At the LDA level, CrAl2Ga2 (Fmmm, orthorhombic) (remark: doubtful: the cell and its end members may not have kept one structure) shows an energy of mixing from CrGa4 and CrAl4 in the Im-3m structure of -7.111 meV/atom.